Simulation summary

| compound | symmetry | case | method | remark | result |
|---|---|---|---|---|---|
| bare Mo(110) | - | reaction MoCl5 → MoCl4* + Cl* at a full inhibitor layer of N,N-dimethylaniline (bound by PhNMe2 → C8H10N* + ½ H2; 2.0 per nm²), 1.54 nm² cell, gas at 10 Pa | transition-state theory on rev-vdW-DF2//r2SCAN+rVV10 | not checked against measurements; with estimated vibrations | base-10 logarithm of the per-site forward rate in s⁻¹ at 400 °C, assuming no reverse reaction 4.1 |
| bare monoclinic HfO2(001) | - | ordered monolayer of the carboxylic acid C19H38O2 (R-COOH → RCOO* + H*, R = octadecyl, H* on a surface anion), 2.53 molecules per nm², 2 per cell | rev-vdW-DF2 | includes a rearrangement of the surface | gauche defect count of the molecular tails 0 per cell; average number of molecule–surface bonds 2.5 per molecule; average O(molecule)–Hf(surface) bond distance 2.25 angstrom |
| a-In–Ga–Zn–O with cation ratio In:Ga:Zn = 5:1:3 | - | O atom (bonded to 2 In and 2 Zn; 3.29 Å from the defect) at an O vacancy (charge +2; the missing O was bonded to 3 In and 1 Ga; nearest metals In at 2.3 Å, In at 2.3 Å, Ga at 2.5 Å, In at 2.6 Å and In at 3.4 Å) | r2SCAN meta-GGA | such values missed their lab check; a learned potential made the glass | ¹⁷O quadrupole coupling C_Q (eQV_zz/h) -3.12 MHz; quadrupole asymmetry parameter η 0.41 |
| monoclinic Ga₂O₃ | - | Pt replacing Ga, gallium site having 6 oxygen neighbours, mean distance 2.00 Å, excess of spin-up over spin-down worth 0 μB at charge +1 and 1 μB at charge 0 | DD-r2SCAN | such values missed their lab check | E(q = +1, Req of q = 0) − E(q = +1, Req of q = +1) 1.67 eV; HR factor, q = +1, starting at the q = 0 geometry 29; energy of the effective phonon mode at charge +1, 1D configuration coordinate for the +1/0 transition 54 meV; E(q = 0, Req of q = +1) − E(q = 0, Req of q = 0) 1.57 eV; HR factor, q = 0, starting at the q = +1 geometry 35; energy of the effective phonon mode at charge 0, 1D configuration coordinate for the +1/0 transition 41 meV |
| monoclinic (P21/c) ZrO2 with Ge on 3.12% of the cation sites | - | stress-free, one quasi-random Zr31GeO64 cell | HSE06 on r2SCAN+rVV10 geometries | not checked against measurements | relative energy (polar Pca2_1 phase = 0) -59.2 meV per formula unit |
| reaction Mo(N(CH3)2)(NH2)* → Mo(N(CH3)2)(NH)* + H* on Mo/N-terminated β-Mo2N(001) | - | - | optB88-vdW//rev-vdW-DF2 | the same calculation in rev-vdW-DF2 missed its lab check | transition-state energy relative to the adsorbed reactant 1.28 eV |
| tetragonal P42/nmc HfO₂ with Al substituting 6.25% of the cation sites and charge-compensating vacancies on 1.56% of the O sites | - | epitaxial constraint: polar phase (111), biaxial strain +1%, orientation of lowest energy for this phase, 1 SQS, Hf₃₀Al₂O₆₃ | r2SCAN meta-GGA | not checked against measurements; the tetragonal cell is distorted, and is tetragonal only on average | shortest axis of the pseudocubic unit cell 5.062 angstrom; intermediate pseudo-cubic cell parameter 5.073 angstrom; longest pseudocubic lattice constant 5.235 angstrom |
| a-SiO₂ with CH₃ bonded to surface Si at 4.1 groups/nm² | - | surface C atom (bonded to 3 H, and to O of the adsorbate; 1.2 Å below the adsorbate-free surface's top heavy atom) beside reacted atomic O (turned into CH3O (with CH3 from the slab, on Si)), at a coverage of 0.69/nm² | r2SCAN+rVV10 | one small patch, and a learned potential made the glass; other products may be lower | length of the C–H bond 1.09 angstrom; C(surface)-O(adsorbate) bond distance 1.42 angstrom |
| Hf5NiSn3 | P63/mcm | r2SCAN structure | HSE06 hybrid DFT | - | mean Fermi velocity vF 4.02 ×10⁵ m/s |
| non-crystalline InGaZnO₄ | - | O atom (bonded to 1 In and 2 Ga; 3.88 Å from the defect) at interstitial H (charge +1; as a hydroxyl; nearest metals Ga at 2.4 Å, Zn at 2.5 Å, Zn at 2.7 Å, Zn at 2.8 Å and Ga at 2.9 Å) | LAK on r2SCAN geometries | such values missed their lab check; a learned potential made the glass; includes a lasting rearrangement of the glass | ¹⁷O quadrupole coupling C_Q (eQV_zz/h) 5.19 MHz |
| gas-phase reaction Co(CO)2(NO)(PMe3) → Co(CO)2(NO) + PMe3 | - | - | PBE0-D3(BJ) | - | reactant Co-P distance to the leaving group 2.184 angstrom; summed Wiberg-Mayer bond order to the departing ligand 0.38; inverse compliance constant of the breaking bond 143 N/m; Bader charge of the leaving ligand in the reactant 0.28 e; electronic bond dissociation energy without fragment relaxation 200 kJ mol⁻¹ |
| monoclinic ZrO2 | P21/c | F on O's site next to a vacancy of O, charge 0, spin 1/2, on the O site with 4 Zr at a mean 2.21 Å and the O site with 3 Zr at a mean 2.09 Å, about C1 symmetry, nucleus: Zr with 6 O at 2.04 to 2.31 Å, 3.33 Å from the atom with the most spin | DD-PBE0 on HSE06 geometries | hardly checked against measurements for such a metal; the orbital term is left out, and may be large; the isotropic part lacks core polarization | ⁹¹Zr dipolar hyperfine term T (A∥ = a_iso + 2T) 3.00 MHz |